Calculated properties

With HSE06+D3(BJ), we obtain for Sn2STeSe2 in Cm an energy of formation of -0.3 eV/atom.